Task: estimate the r2SCAN result for cleavage along the (0001) plane of titanium (Ti) (P63/mmc, hexagonal) (cleaved between atomic layers spaced 2.32 Å apart) (remark: in r2SCAN the structure is unstable, or nearly so, even before it's strained; r2SCAN probably overstates the clean faces' magnetism).
Answer: normal traction T_n at rigid opening δ = 1.05 Å 23.5 GPa, normal traction T_n at rigid opening δ = 1.4 Å 17.6 GPa, normal traction T_n at rigid opening δ = 1.9 Å 10.8 GPa, normal traction T_n at rigid opening δ = 2.6 Å 4.77 GPa and normal traction T_n at rigid opening δ = 3.6 Å 0.50 GPa